Simulation summary

formula; space group; case; method; remark; result
anti-aligned ZrSe2 bilayer in the AbC AcB registry; -; compressive normal stress of 1 GPa across the layers, letters run bottom to top, capital letters denote anions; DFT-LDA; "not checked against measurements; rough, as the gap is nearly or fully closed"; "interlayer spacing between the facing atomic planes 2.818 Å; electrostatic potential step (vacuum above minus below) 129.6 mV; interlayer shear mode of rigid layers 16.2 cm-1; interlayer breathing mode of rigid layers 41.9 cm-1; mean electrostatic potential at the upper layer's atoms minus the lower's 105.8 mV"
Cu lattice-matched in-plane to an Ag(100) substrate; -; -; rev-vdW-DF2; the same calculation in r2SCAN+rVV10 missed its lab check on wetting; "energy per atom to add monolayer 1 from the unstrained bulk metal (negative if it wets) 0.47 eV; energy per atom to add monolayer 2 from the unstrained bulk metal 0.04 eV; energy per atom to add monolayer 3 from the unstrained bulk metal 0.07 eV; change in surface energy from the first monolayer, against the bulk metal 0.90 J/m²; binding energy per atom of the first monolayer against free atoms (positive if bound) 3.13 eV; energy per atom to bury the first monolayer under the substrate's top layer -0.29 eV"
α-quartz SiO2; P3221; C on O's site next to interstitial K, charge +2, C1 symmetry; r2SCAN meta-GGA; -; "bond length C-O (at the defect) 1.524 Å; net spin moment 1 μB"
splitting of Al(C2H5)3* into Al(C2H5)2* + C2H5* on the mixed aluminum/rhodium-terminated RhAl(110) surface; -; -; RPBE//rev-vdW-DF2; -; "activation barrier from the adsorbed reactant 0.36 eV; energy of the transition state relative to the gas-phase reactant 0.20 eV"
added carbon atom in amorphous WSi2; -; averaged over cells; r²SCAN on a learned potential's geometries; a learned potential made the glass; mean hop length along the easiest endless path 1.2 Å
amorphous HfO2 with 6.7 F/nm²; -; reaction HfCl* + 3 F* → Hf vacancy + HfF3Cl(g) at a top Hf atom (originally bonded to 5 F and 1 O), cell area 1.19 nm²; RPBE//r²SCAN+rVV10; "not checked against measurements; one patch of a glass that a learned potential made; the surface is metastable, as it has a lower form"; desorption energy of the etch product 1.26 eV
amorphous InGaZnO4 network; -; one He atom, at the minimum-energy site of one simulation cell, centre 1.87 Å from the closest atom of the guest-free glass, closest contact He···O = 2.38 Å; r²SCAN on r²SCAN+rVV10 geometries; "not checked against measurements; a learned potential made the glass; bonds of the glass change"; solution energy (from the free gas, negative if bound) 0.48 eV
NH2NH* dissociation to NHNH* + H* at the (111) surface of iridium; -; -; r²SCAN+rVV10//rev-vdW-DF2; not checked against measurements; reaction energy (each species adsorbed separately) 0.28 eV
Ta(NMe2)5 adsorbed on Ge(100)-(2×1), with one Cl on each dimer atom; -; coverage 0.78 × 10¹⁴ cm⁻², molecular state; r²SCAN+rVV10; "not checked against measurements; the gap nearly closes, so it's sensitive to the cell and method"; adsorption energy (negative if bound) -0.75 eV
amorphous oxide with a metal composition of In:Ga:Zn = 4:1:1; -; "Zn atom (neighbours O at 1.90, 1.96, 2.03 and 2.16 Å; nearest metal Zn at 3.04 Å; 4.82 Å from the defect) at an O vacancy (charge +1; the missing O was bonded to 2 In and 1 Ga; nearest metals In at 1.5 Å, Ga at 2.6 Å, In at 2.7 Å, Zn at 3.2 Å and In at 4.7 Å)"; r2SCAN meta-GGA; "not checked against measurements; a learned potential made the glass; the isotropic part lacks core polarization; this form is never the stable one in HSE06"; "isotropic ⁶⁷Zn hyperfine coupling 14.1 MHz; principal ⁶⁷Zn hyperfine value (smallest in size) 13.6 MHz; principal ⁶⁷Zn hyperfine value (middle in size) 13.7 MHz; principal ⁶⁷Zn hyperfine value (largest in size) 14.9 MHz"
H interstitial near the amorphous Al2O3/amorphous In3GaZn2O8 interface; -; host a-Al2O3, depth from interface 2: 0.2 Å, bonded neighbors: 1 O at q = +1, 1 Ga at q = -1; HSE06 hybrid DFT; "one site in one model; one charge is only metastable; the H stays a proton, with its electrons on the stack's own atoms; this method missed its lab check"; "transition level above valence band of amorphous In3GaZn2O8 (+1/0) 4.82 eV; transition level below conduction band of amorphous In3GaZn2O8 (+1/0) -2.56 eV; transition level above valence band of amorphous Al2O3 (+1/0) 5.32 eV; transition level below conduction band of amorphous Al2O3 (+1/0) 0.12 eV"
the gas-phase insertion SnCl4 + SiH2 → Sn(SiH2Cl)Cl3; -; -; r²SCAN-D4//ωB97X-D3(BJ); -; reaction enthalpy at 298 K -296.4 kJ/mol
hydroxylated monoclinic ZrO2(-111), with 4.5 bridging OH per nm²; -; "Cl atom (bonded to O and Zr of the surface; accepting an H bond from O) of reacted Cl2 (split into Cl (on Zr) and ClHO (with OH from the slab, on Zr)), coverage 0.75 per nm²"; PBEsol ΔSCF on r²SCAN+rVV10 geometries; "its lab check passed, but had no case like this; other products may be lower; less sure, as electrons probably drifted into a level that the hole pulls down"; core-level Cl 2p3/2 binding energy (from the vacuum level of the adsorbate-free surface, calibrated to one measured line) 205.49 eV
diamond cubic elemental silicon; -; Va_Si-Sb_Si, net magnetization 0 μB (q = +1), 1 μB (q = 0); r2SCAN meta-GGA; "the spin is unsure; such values missed their lab check"; emission width at 0 K (electron capture at charge +1) 0.09 eV
Mo(C2H4)Cl4 adsorbed on Mo(110); -; -; RPBE//rev-vdW-DF2; "the same calculation in rev-vdW-DF2 missed its lab check; some starts fell apart, so it may be short-lived"; formation energy (against Mo(s), CH4(g), HCl(g) and H2(g)) -1.90 eV
Ga-doped, O-deficient tetragonal Hf0.5Zr0.5O2 (P42/nmc) with Ga on 6.25% of cation sites and compensating vacancies on 1.56% of O sites; -; coherent with the (111) plane of the polar phase at -2% biaxial strain, in its own most stable orientation, one SQS supercell (Hf15Zr15Ga2O63); r²SCAN+rVV10; "the tetragonal cell is distorted, and is tetragonal only on average; the cell is held, and may deform if free"; effective polar phonon frequency 234 cm-1
amorphous In-Ga-Zn oxide (In:Ga:Zn = 2:2:1); -; "O atom (bonded to 2 In and 1 Zn; 2.87 Å from the defect) at interstitial H (charge -1; as H on metal; nearest metals Ga at 1.6 Å, In at 2.7 Å, Zn at 2.8 Å, In at 3.1 Å and Ga at 3.5 Å)"; HSE06 on r²SCAN geometries; "such values missed their lab check; a learned potential made the glass; usually not the lowest form at this charge; includes a lasting rearrangement of the glass"; quadrupole coupling C_Q of ¹⁷O 5.92 MHz
wurtzite Al0.75Sc0.25N alloyed with B at 8.33% of the cation sites; -; relaxed lattice parameters and positions (zero stress), one Al32Sc12B4N48 SQS, no configurational averaging; GGA-PBEsol; the same calculation in r2SCAN+rVV10 missed its lab check; "optical permittivity perpendicular to c 5.34; optical permittivity along c 5.58"
titanium disilicide; Cmcm; Ge_Si, Si (4c), 1NN: Si, 2.38 Å; GGA-PBEsol; not checked against measurements; "formation energy relative to that of Ge's most stable site (extreme Ti-rich limit, where a native defect costs no energy) 0.00 eV; formation energy relative to that of Ge's most stable site (extreme Si-rich limit, where a native defect costs no energy) 0.00 eV; formation energy relative to that of Ge's most stable site (chemical potentials midway between their two extremes) 0.00 eV"
gas-phase ion-pair formation e⁻ + InMe3(NMe3) → InMe2(NMe3)⁺ + CH3⁻ + e⁻; -; -; ωB97M-V//ωB97X-D3(BJ); not checked against measurements; thermochemical threshold energy at 0 K 7.75 eV
hydroxylated MgO(111), with 13.1 bridging OH per nm²; -; band of the O-H stretch of weakly hydrogen-bonded OH bonded to Hf and three Mg (2 modes per cell) at the reacting site after the step O-H* + HfCl4 → O-HfCl3* + HCl, simulation cell of 0.9 nm²; r²SCAN+rVV10; "such values missed their lab check in r2SCAN+rVV10; the product may have lower forms; rough for a hydrogen-bonded group"; anharmonic wavenumber (Morse estimate) 3487 cm-1
[Ga(C3H3O4)(H2O)5]2+ (solvent: water); -; "octahedral, singlet, ligand bound by 1 carboxyl O, protonated at carboxyl O; ligand, in any protonation state: malonate"; ωB97M-V/SMD//B3LYP-D4 with no outer waters; -; "Wiberg bond order from Ga to the ligand's carboxyl O 0.49; lowest Wiberg bond order from Ga to water 0.38; highest Wiberg bond order from Ga to water 0.41"
adsorbate-free Au(111) surface; -; ordered monolayer of the thiol C11H25NS (R-SH → RS* + ½ H2, R = 11-aminoundecyl), surface density 4.58 molecules per nm², 1 in each cell; rev-vdW-DF2; "without the metal adatoms that real thiolates bind; without the herringbone reconstruction"; "number of gauche bonds in the tails 0 per cell; mean number of bonds to the surface 2 per molecule; mean bond length from the molecule's S to the surface's Au 2.49 Å"
amorphous oxide with a metal composition of In:Ga:Zn = 2:1:2; -; "O atom (bonded to 1 In and 2 Zn; to 2 In and 1 Zn without the defect; 2.83 Å from the defect) at an O vacancy holding two H (charge 0; as two H on metals; the missing O was bonded to 1 In, 1 Ga and 2 Zn; nearest metals Zn at 2.0 Å, Zn at 2.0 Å, Ga at 2.5 Å, In at 2.8 Å and Zn at 3.1 Å)"; r2SCAN meta-GGA; "such values missed their lab check; a learned potential made the glass; includes a lasting rearrangement of the glass"; "quadrupole coupling C_Q of ¹⁷O 3.61 MHz; field-gradient asymmetry η 0.79"
H segregants at the asymmetric 52.2° Σ75 (3 -4 0)/(2 -11 10) grain boundary in fcc Cu; -; minimum-energy arrangement found, solute density 4.17 atoms nm⁻²; GGA-PBEsol; "not checked against measurements; the solute changed the boundary's structure; may depend on the cell's size"; segregation energy from its most stable site in bulk Cu (negative if bound) (mean per solute atom) -0.25 eV
gaseous CoHCl3; -; -; ωB97M-V//ωB97X-D3(BJ); "spin-contaminated; a species has a lower, rearranged form"; energy of the quartet relative to the doublet 17.2 kJ/mol
cubic SiC (3C, F-43m) with 3.12% of the carbon atoms replaced by nitrogen (1.5×10²¹ cm⁻³); -; periodic neutral impurities, r2SCAN lattice of the undoped host, spin-orbit coupling neglected; LAK on r²SCAN geometries; not checked against measurements; "shift of the valence band edge on doping (aligned at the host's cores) -0.075 eV; spectral weight kept by the valence band edge 98 %; share of the valence band edge on N 1.0 %; shift of the conduction band edge on doping (aligned at the host's cores) -0.099 eV; spectral weight kept by the conduction band edge 99 %; share of the conduction band edge on N 1.3 %"
F_Si in ZrSi2(021) (Si-terminated, top-plane site); -; axes c < a < b, F relaxes off the site; BEEF-vdW on rescaled rev-vdW-DF2 geometries; the same calculation in rev-vdW-DF2 missed its lab check on pure metals; "substitution energy (F taken from gaseous HF minus ½ H2, Si returned to solid Si) -1.65 eV; segregation energy (from the like site 5.6 Å deep, negative if this site is favored) -2.88 eV"
SiCl(ads) + H(ads) → HCl(ads) + Si(ads) on Si-terminated CoSi2(111); -; -; RPBE//rev-vdW-DF2; -; activation barrier from the separately adsorbed reactants 1.95 eV
amorphous oxide with a metal composition of In:Ga:Zn = 1:1:4; -; "O atom (bonded to 1 Ga and 3 Zn; 2.81 Å from the defect) at interstitial H (charge -1; as H on metal; nearest metals Ga at 1.5 Å, Ga at 2.3 Å, Zn at 2.5 Å, Zn at 3.0 Å and Ga at 3.1 Å)"; LAK on r²SCAN geometries; "such values missed their lab check; a learned potential made the glass; usually not the lowest form at this charge"; quadrupole coupling C_Q of ¹⁷O -2.15 MHz
AlHCl2 adsorbed on NiAl(110) exposing both Al and Ni atoms; -; -; rev-vdW-DF2; this method missed its lab check; "adsorption energy (negative if bound) -1.92 eV; formation energy (against Al(s), HCl(g) and H2(g)) -3.58 eV"
the reaction Mo(NH)F5* → Mo(HF)NF4* on Mo/N-terminated β-Mo2N(001); -; -; harmonic transition-state theory on rev-vdW-DF2; "this method missed its lab check on barriers; a lower path, on which other bonds change too, may exist"; "log10 of the forward rate constant in s⁻¹ (200 °C) 0.6; log10 of the forward rate constant in s⁻¹ (300 °C) 2.8; log10 of the forward rate constant in s⁻¹ (400 °C) 4.3; log10 of the backward rate constant in s⁻¹ (300 °C) 8.8"